DFT results

At the r2SCAN meta-GGA level, the recoil ejection of F from the surface of aluminum (111) (clean starting surface, added fluorine coverage 7.3 nm⁻²) (T = 0 K, cell area A = 0.83 nm², outward recoil ⊥ surface, outermost F bound to 1 surface Al) shows a pre-kick F-Al surface-attachment bond length of 1.63 Å, a QTAIM charge of the kicked F atom prior to the kick of -0.83 e and an average Bader charge on the bonded Al neighbours prior to recoil of 2.52 e.